gaseous SiMeF3, name: trifluoro(methyl)silane
functional: binary-encounter-Bethe (BEB) theory on G0W0 levels//ωB97X-D3(BJ)
remark: not checked against measurements
total electron impact ionisation cross-section at 200 eV: 7.41 Å²
total electron impact ionisation cross-section at 500 eV: 4.74 Å²
total electron impact ionisation cross-section at 1000 eV: 2.98 Å²

vacant C site near the interface of SiO₂ on 4H-SiC(112̄0), 0.8 Å into 4H-SiC from interface 2, site bonded to 1 O + 3 Si
functional: hybrid DFT (HSE06)
remark: one site in one model; shallow levels aren't counted; the defect moves or rebonds away from this site; includes a wider rearrangement of the stack
stable charge state at the CBM of 4H-SiC: 0.00 e

post-reaction complex for the gas-phase ligand metathesis Hf(CH₃)Cl₃ + Al(CH₃)₃ → Hf(CH₃)₂Cl₂ + Al(CH₃)₂Cl, multiplicity = 1
functional: r2SCAN-D4//ωB97X-D3(BJ)
remark: not checked against measurements
enthalpy minus the summed enthalpies of the isolated reactants, all at 298 K: -65.5 kJ mol⁻¹

GaF₃(011̄2) surface at its five-coordinated site, reaction Ga(OH)* + 2 F* → Ga vacancy + GaF2(OH)(g) at a top Ga atom (originally bonded to 5 F), simulation cell with a 2.01 nm² cross-section parallel to the surface
functional: r2SCAN+rVV10
remark: not checked against measurements
E_des of the etch product: 5.21 eV

bixbyite diindium trioxide, Os incorporated on the In sublattice, on In bonded to 6 O at 2.19 Å on average, magnetization 2 μB per cell at charge +3 and 3 μB per cell at charge +2, not the lowest-energy form at charge +2
functional: DD-r2SCAN + one-dimensional multiphonon theory with HSE06 coupling
remark: from an extrapolated curve; other routes probably dominate; such values missed their lab check badly, and real capture can be far faster
σn (direct multiphonon, 300 K, q = +3): 2.1e-20 cm²

β-trisilicon tetranitride, defect pair of O in an interstitial position and Hf incorporated on the Si sublattice, q = 0
functional: DFT (r2SCAN)
remark: such values missed their lab check
N 1s binding energy shift relative to defect-free bulk in the initial-state approximation (single atom 3.2 Å from the defect centre): 0.23 eV
initial-state N 1s core-level shift (CLS) in binding energy vs. pristine bulk, mean over 2 atoms 3.5 Å from the defect centre: -0.02 eV
N 1s binding energy shift relative to defect-free bulk in the initial-state approximation (single atom 3.7 Å from the defect centre): 0.54 eV
Si 2p binding energy shift relative to defect-free bulk in the initial-state approximation (single atom 3.7 Å from the defect centre): 0.15 eV
Si 2p binding energy shift relative to defect-free bulk in the initial-state approximation (single atom 3.8 Å from the defect centre): -0.25 eV
Si 2p binding energy shift relative to defect-free bulk in the initial-state approximation (single atom 4.0 Å from the defect centre): -0.05 eV

AlN(101̄0) fully covered with Al-NH₂ and N-H groups (one NH₂ per top Al, one H per top N), Cl atom (bonded to Ti; one of 4 alike) of intact adsorbed TiCl4, coverage 1.08 × 10¹⁴ cm⁻²
functional: PBEsol ΔSCF on r2SCAN+rVV10 geometries
remark: its lab check passed, but had no case like this
Cl 2p3/2 binding energy (referenced to the vacuum level of the adsorbate-free surface, calibrated to one measured line): 202.38 eV

reaction 11/3 Al(CH3CH(CH2)CH3)3(g) + 1/2 [NiCl2]2(g) → NiAl3(s) + 2/3 AlCl3(g) + 11 CH3C(CH2)CH3(g) + 11/2 H2(g)
functional: r2SCAN+rVV10//rev-vdW-DF2
remark: this method missed its lab check, putting depositions too far uphill
electronic energy change of the reaction, ΔE: 4.34 eV
free energy of reaction, ΔGr, at 200 °C and a partial pressure of 1 bar for each gas: -6.14 eV
free energy of reaction, ΔGr, at 300 °C and a partial pressure of 1 bar for each gas: -7.99 eV
free energy of reaction, ΔGr, at 400 °C and a partial pressure of 1 bar for each gas: -9.85 eV

amorphous Ga-Zn-O with Ga:Zn = 1:1, O atom (bonded to 1 Ga and 3 Zn at 1.87 to 2.08 Å), defect-free, melt-quenched sample 8
functional: LAK on r2SCAN geometries
remark: such values missed their lab check; a learned potential made the glass
¹⁷O C_Q: -1.77 MHz

reaction MoCp2Cl2* → MoCpCl2* + (Cp)* on Mo(110) precovered with 5.7 CH3 per nm², 1.75 nm² of surface per periodic cell
functional: rev-vdW-DF2
remark: this method missed its lab check on clean surfaces' barriers; any barrier to entering the layer is left out; no saddle, and the path may rise further
barrier along the proposed path, relative to the gas-phase reactant: -0.38 eV

reaction Ru(CH2CHCHCH2)(PhEt)* → Ru(CH2CHCHCH2)* + PhEt* on Ru(0001) precovered with 5.0 O per nm², 1.59 nm² cell, PhEt: ethylbenzene
functional: optB88-vdW//rev-vdW-DF2
remark: the same calculation in rev-vdW-DF2 missed its lab check on clean surfaces' barriers; a pose with a barely broken bond is lower; an adsorbed state may be short-lived
transition-state energy relative to the adsorbed reactant: 0.14 eV

amorphous phase of InGaZnO₄, reaction Ga-O + NH3 → Ga-NH2 + H-O of one molecule with one Ga-O bond, for cleavage of an individual 1.91 Å Ga–O bond chosen for a low-lying transition state, target Ga bearing 5 O, departing O shared by 2 Ga and 1 In at 104° and 105° to that bond
functional: transition-state theory on r2SCAN+rVV10
remark: not checked against measurements; a learned potential made the glass; other bonds change too; the search is unsure in glasses with a metal; rough, as the saddle's unstable mode wasn't resolved; no tunnelling or back reaction
log10 of the reaction rate per bond in s⁻¹ at 400 °C, in equilibrium with the gas at 1 bar: 2.6
log10 of the reaction rate per bond in s⁻¹ at 900 °C, in equilibrium with the gas at 1 bar: 3.6

V atom dissolved interstitially in amorphous Si₃N₄, in the +1 charge state, mean over the most stable site of each cell
functional: DFT (r2SCAN)
remark: this method missed its lab check; a learned potential made the glass; the guest binds to a flaw of the glass in some cells
d_min(V–X), X = any neighbouring atom: 2.06 Å

reaction Rh(acac)(cod)* → Rh(cod)* + acac* on Rh(100), acac: acetylacetonate, cod: 1,5-cyclooctadiene
functional: rev-vdW-DF2
remark: this method puts whole depositions too far uphill
reaction energy E_rxn, non-interacting separate adsorbates: -0.29 eV

O interstitial defect in the vicinity of the orthorhombic Hf₀.₅Zr₀.₅O₂(100)/a-SiO₂ interface, 0.1 Å into the orthorhombic Hf0.5Zr0.5O2 from interface 1, bonded to 2 Hf + 1 Zr at charge +1, bonded to 1 Hf + 1 Si + 1 Zr at charge -2
functional: DFT (r2SCAN)
remark: one site in one model; shallow levels aren't counted; the defect moves or rebonds away from this site
stable charge state (EF at VBM of orthorhombic Hf₀.₅Zr₀.₅O₂): 1 e
lowest-formation-energy charge state at the CBM of orthorhombic Hf₀.₅Zr₀.₅O₂: -2 e

Si–O bond cleavage in Si(OSiH₃)F₂-OSiH₃ (a cluster model of SiO₂) by HF₂⁻ in aqueous solution, microsolvated by 2 extra waters, 1 mol/L etchant, associative route
functional: ωB97M-V/C-PCM//B3LYP-D4
remark: this method missed its lab check; in ωB97M-V/SMD it lies below a neighboring minimum, so is no barrier from that side
Gibbs free energy change at 25 °C from the isolated reactants to the third transition state (transfer of hydrogen): 20.6 kJ mol⁻¹

amorphous In-Ga-Zn oxide (In:Ga:Zn = 1:1:4), O atom (bonded to 1 In, 1 Ga and 1 Zn at 1.81 to 2.13 Å), defect-free, quenched sample 5
functional: r2SCAN with semicore states
remark: such values missed their lab check; a learned potential made the glass
¹⁷O C_Q: 4.79 MHz

wurtzite GaN co-doped with Sr (4.17% of cation sites) and Ti (4.17% of cation sites), zero stress, one Ga₄₄Sr₂Ti₂N₄₈ SQS supercell, coherent switching path through the planar layered-hexagonal structure
functional: DFT (r2SCAN)
remark: not checked against measurements
polarisation switching barrier: 447.2 meV per formula unit
ΔE(reversed − initial), same dopant site occupancy: 4.0 meV per formula unit
Ps = ΔP/2 along the c axis: 130.2 μC/cm2

the product complex of the gas-phase protolysis Co(CH2CHCH2)(CO)3 + HN(CH3)2 → Co(N(CH3)2)(CO)3 + CH3CHCH2, singlet
functional: r2SCAN-D4//ωB97X-D3(BJ) (ωB97X-V for some structures)
remark: not checked against measurements
enthalpy minus the summed enthalpies of the isolated reactants, all at 298 K: 52.5 kJ mol⁻¹

SiO₂(101) (α-cristobalite, 4.9 single silanols/nm²), reaction Zr-O-H* + LaCp3 → Zr-O-La(C5H5)2* + CpH (next cycle's ligand exchange; following O-H* + ZrCl4 → O-ZrCl3* + HCl and then O-ZrCl3* + H2O → O-ZrCl2(OH)* + HCl and then O-ZrCl2(OH)* + H2O → O-ZrCl(OH)2* + HCl and then O-ZrCl(OH)2* + H2O → O-Zr(OH)3* + HCl; the grafted Zr is bonded to one O and one OH of the surface), calculated in a cell of 1.63 square nanometers
functional: HSE06-D3(BJ)//r2SCAN+rVV10
lowest unoccupied energy level of the product slab with respect to vacuum, without any gaseous by-product: -1.54 eV

zincblende SiGe, vanadium incorporated on the Si sublattice, an ordered alloy, charge -1, spin 1, about Td symmetry, nucleus: V with 4 Ge at 2.47 Å, part of the defect and with the most spin
functional: PBEsol on HSE06 geometries
remark: transition-metal guests' couplings missed their lab check; the orbital term is left out, and may be large
⁵¹V isotropic HFCC: -32.5 MHz
A_dip(⁵¹V) (A∥ = A_iso + 2A_dip): 0.00 MHz

As vacancy with added H near the Al₂O₃/Ga-terminated GaAs(001) interface, GaAs side, 1.7 Å from interface 1, i.e. the upper (001) face of GaAs with cation termination meeting Al₂O₃
functional: hybrid DFT (HSE06)
remark: one site in one model
total spin magnetic moment (q = -1): 1 μ_B
nearest-neighbor distance of the H atom, to Ga, charge state -1: 1.551 Å
IAO-based partial atomic charge on H at total charge -1: -0.13 e
maximum Hirshfeld spin moment on a single atom (Ga), charge state -1: 0.19 μ_B

bare W(110), ordered monolayer of the carboxylic acid C13H26O2 (R-COOH → RCOO* + ½ H2, R = dodecyl), 4.72 molecules per nm², 1 per cell
functional: rev-vdW-DF2
remark: this kind of calculation missed its lab check; such changes were mostly too negative; a carboxylate has bent over, and binds through its carbon too
work function change upon coating: -1.18 eV

hydroxylated monoclinic HfO₂ (1̄11) facet with 2.3 terminal OH and 2.3 μ-OH groups per nm², C atom (bonded to 2 F, and to O and Hf of the surface) of intact adsorbed CF2, coverage 0.76 × 10¹⁴ cm⁻²
functional: HSE06 ΔSCF on r2SCAN+rVV10 geometries
remark: not checked against measurements; at best metastable, as a reacted form is lower; a bond of the surface opens
EB(C 1s) − EB(C 1s of C bonded to 2 F in gas-phase CF₂): -4.58 eV